{"formula": "ScAl3N4", "sg": "Amm2", "case": "P substituting for N (next to 4 Al), 1 in 32", "xc": "HSE", "lattice constant a [Å]": 3.192, "lattice constant b [Å]": 6.431, "lattice constant c [Å]": 9.055, "mean distance from the doped site to its 4 nearest neighbours [Å]": 2.273, "change in volume per atom [%]": 2.091}
{"formula": "orthorhombic Cs2RuF2I2Br2", "sg": "Fmmm, No. 69", "xc": "r2SCAN0", "largest spin moment on one atom [μB]": 1.784}
{"formula": "trigonal Hf6CN", "sg": "P-31c, No. 163", "xc": "HSE", "elastic constant C33 [GPa]": 301.0, "elastic constant C44 [GPa]": 85.86, "Poisson's ratio (Hill average)": 0.279}
{"formula": "monoclinic NaMn3O6(010) surface", "sg": "C2/m, No. 12", "case": "slab thickness = 16.9 Å", "xc": "r2SCAN+rVV10", "net moment [μB per atom]": 0.91}
{"formula": "hexagonal Ta2Nb2MoP5", "sg": "P-6m2, No. 187", "case": "neutral Ta interstitial, pure-element reservoirs, 30-atom supercell", "xc": "optB88-vdW", "remark": "doubtful: it includes the strain energy of another functional's geometry", "defect formation energy [eV]": 7.32}
{"formula": "LaAg5F8", "sg": "I-4m2", "case": "Hg substituting for Ag (site 2 of 2), 10% Hg", "xc": "r²SCAN", "mean distance from the doped site to its 4 nearest neighbours [Å]": 2.541, "change in volume per atom [%]": -0.662}
{"formula": "Al2B3As3Sb2", "sg": "Imm2", "case": "(010) surface, 7.5 Å film", "xc": "r²SCAN", "remark": "doubtful: the cells may differ in a second way, such as a distortion that only some of them made, so their differences needn't come from the stated change", "density of states within about 0.2 eV of the Fermi level [states/eV per atom]": 0.180}
{"formula": "monoclinic Ba2Ag2Cu2Se3S", "sg": "Cm, No. 8", "xc": "DFT-LDA", "remark": "doubtful: the cell and its end members may not have kept one structure", "energy of mixing from BaAgCuSe2 and BaAgCuS2 in the Cmme structure [meV/atom]": -2.849}
{"formula": "rhombohedral Ta2AlC", "sg": "R3m, No. 160", "case": "neutral C monovacancy, 28 atoms/cell", "xc": "r²SCAN", "mean outward shift of the defect site's first shell of neighbours [Å]": -0.020, "largest shift of a host atom [Å]": 0.047}
{"formula": "L21 TiMn2Al", "case": "Sn replacing Al, sublattice concentration 1/8", "xc": "PBEsol+DMFT", "largest lasting moment of a d shell in the paramagnet [μB]": 1.430, "largest instantaneous moment of a d shell [μB]": 2.358}
{"formula": "monoclinic Sc2FeC2(001) surface", "sg": "C2/m, No. 12", "case": "slab thickness = 10.8 Å", "xc": "HSE", "remark": "doubtful", "work function [eV]": 3.10}
{"formula": "ScSeCl", "case": "atomically thin sheet", "xc": "HSE", "theoretical widest gap near the Fermi level [eV]": 2.409, "theoretical gap between filled and empty levels [eV]": 2.409}
{"formula": "tetragonal Hf2Au3", "sg": "I4/mmm, No. 139", "xc": "PET-OMat-S (machine-learned potential)", "remark": "without LO-TO splitting", "top optical phonon [cm⁻¹]": 130}
{"formula": "rhombohedral HfZrSnS6", "sg": "R3, No. 146", "case": "atomically thin sheet, layer number N = 1", "xc": "HSE12", "ionization potential [eV]": 7.49}
{"formula": "Sr2GdO4", "sg": "Pbam", "case": "(100) surface, 15.3 Å film", "xc": "GGA-PBEsol", "net moment [μB per atom]": 0.86}
{"formula": "orthorhombic Zr2CrN3(010) surface", "sg": "Immm, No. 71", "case": "slab thickness = 6.7 Å", "xc": "GGA-PBEsol", "density of states within about 0.2 eV of the Fermi level [states/eV per atom]": 0.360, "spin polarisation near the Fermi level [%]": -1.29, "largest spin moment on one atom [μB]": 2.522}